{"compound": "NaZr₂PTe₂", "space_group": "R3̄m", "system": "constrained to the NaZr₂AsTe₂ lattice", "method": "BEEF-vdW", "near-Fermi-level density of states (DOS, window half-width ≈ 0.2 eV) [states/eV per atom]": 0.314}
{"compound": "Sr5In", "space_group": "R32", "method": "DFT-PBEsol", "remark": "doubtful: the average over energy may be far from the value at the Fermi level itself, and can even change the other way", "near-Fermi-level density of states (DOS, window half-width ≈ 0.2 eV) [states/eV per atom]": 1.248}
{"compound": "Ta2MnFeRu4", "space_group": "I4/mmm", "method": "DFT (LDA)", "near-Fermi-level density of states (DOS, window half-width ≈ 0.2 eV) [states/eV per atom]": 0.983, "electron spin polarization in an energy window around EF [%]": -11.16, "largest local spin magnetic moment μ_spin [Bohr magnetons]": 3.164}
{"compound": "Sn₃NbGa₂N₂", "space_group": "P3m1", "method": "DFT-r2SCAN", "near-Fermi-level density of states (DOS, window half-width ≈ 0.2 eV) [states/eV per atom]": 0.411}
{"compound": "AgCu₃In₂", "space_group": "P3m1", "method": "DFT-HSE06", "near-Fermi-level density of states (DOS, window half-width ≈ 0.2 eV) [states/eV per atom]": 0.238}
{"compound": "Ba2Cu3", "space_group": "R-3m", "method": "DFT-HSE06", "near-Fermi-level density of states (DOS, window half-width ≈ 0.2 eV) [states/eV per atom]": 0.478, "G_VRH [GPa]": 13.25, "aggregate Young's modulus Y (VRH) [GPa]": 33.80, "elastic tensor component C11 [GPa]": 44.04, "elastic tensor component C12 [GPa]": 17.47, "elastic tensor component C13 [GPa]": 17.73}
{"compound": "Ti₂ZnAl", "space_group": "P4/mmm", "method": "DFT-HSE06", "near-Fermi-level density of states (DOS, window half-width ≈ 0.2 eV) [states/eV per atom]": 0.608, "mean magnitude of the group velocity on the Fermi surface [10⁵ m/s]": 4.364, "G_VRH [GPa]": 61.54, "aggregate Young's modulus Y (VRH) [GPa]": 157.1, "elastic tensor component C11 [GPa]": 167.7, "elastic tensor component C12 [GPa]": 96.89}
{"compound": "V2CuC", "space_group": "R-3m", "system": "on the lattice of V2RhC", "method": "r2SCAN+SOC", "near-Fermi-level density of states (DOS, window half-width ≈ 0.2 eV) [states/eV per atom]": 0.738, "mean magnitude of the group velocity on the Fermi surface [10⁵ m/s]": 2.897}
{"compound": "GaAg₃", "space_group": "Pm3̄m", "method": "rVV10", "near-Fermi-level density of states (DOS, window half-width ≈ 0.2 eV) [states/eV per atom]": 0.339}
{"compound": "IrRu₇", "space_group": "Fm3̄m", "system": "constrained to the IrPt₇ lattice", "method": "HSE03", "near-Fermi-level density of states (DOS, window half-width ≈ 0.2 eV) [states/eV per atom]": 0.992}
{"compound": "Ge₅Sn", "space_group": "P3m1", "method": "r2SCAN+rVV10", "near-Fermi-level density of states (DOS, window half-width ≈ 0.2 eV) [states/eV per atom]": 0.032}
{"compound": "InGa₂AsSb₂", "space_group": "P3m1", "method": "DFT-PBEsol", "near-Fermi-level density of states (DOS, window half-width ≈ 0.2 eV) [states/eV per atom]": 0.081}
{"compound": "BaIrSnO₆", "space_group": "P312", "method": "DFT (LDA)", "remark": "not the ground state", "near-Fermi-level density of states (DOS, window half-width ≈ 0.2 eV) [states/eV per atom]": 0.733, "electron spin polarization in an energy window around EF [%]": 21.34, "largest local spin magnetic moment μ_spin [Bohr magnetons]": 0.706}
{"compound": "TiGa", "space_group": "Amm2", "method": "MS-PBEl", "near-Fermi-level density of states (DOS, window half-width ≈ 0.2 eV) [states/eV per atom]": 0.853}
{"compound": "Ta3NbW4", "space_group": "P4/mmm", "method": "WC", "near-Fermi-level density of states (DOS, window half-width ≈ 0.2 eV) [states/eV per atom]": 0.705}
{"compound": "ordered Ta₀.₅Nb₁.₅Ni", "space_group": "Fmm2", "system": "constrained to the TaW₃Ni₂ lattice", "method": "DFT (LDA)", "near-Fermi-level density of states (DOS, window half-width ≈ 0.2 eV) [states/eV per atom]": 1.119}